Computed values

HSE06 predicts that Cu$_{2}$Fe$_{3}$Ni$_{3}$ [#65] has a magnetic moment of 1.50 μB per atom.

PBEsol gives CoCuSrZn [#160] a magnetic moment of 0.09 μB per atom.

HSE03 gives karelianite (O$_{3}$V$_{2}$) a magnetic moment of 0.80 μB per atom.

r²SCAN gives Fe6Cu3PdRu2 [P4/mmm] (on the lattice of Fe6Cu3PdNi2) a magnetic moment of 1.35 μB per atom.